crystal & system & functional & remark & result \\
\hline
near-interface oxygen vacancy in a-SiO₂/a-InGaZnO₄, structural model 2 & 5.7 Å from interface 1 in a-SiO₂, coordinated by 2 Si & HISS & one site in one model; the same calculation in HSE06 missed its lab check & transition level above valence band of amorphous InGaZnO4 (+2/0) 2.10 eV \\
vacant O site near the boundary between non-crystalline Al₂O₃ and non-crystalline InGaZnO₄ & distance to interface 2 = 5.1 Å, in a-InGaZnO₄, nearest neighbors 2 × In, 2 × Zn & HISS & one site in one model; a metastable level in HSE06; the glass itself may hold the carrier; not converged with the cell's size; the same calculation in HSE06 missed its lab check & transition level above valence band of amorphous InGaZnO4 (+1/0) 2.59 eV \\
oxygen vacancy with incorporated hydrogen near the interface between amorphous HfO₂ and the amorphous InGaZnO₄ beneath it & 1.0 Å from interface 1 on the amorphous InGaZnO₄ side & HSE & one site in one model; one charge is only metastable; the glass itself may hold the carrier; the passivant doesn't stay bonded at the defect; includes a wider rearrangement of the stack; its depth differs with its charge; this method missed its lab check & transition level above valence band of amorphous InGaZnO4 (+3/+1) 3.24 eV \\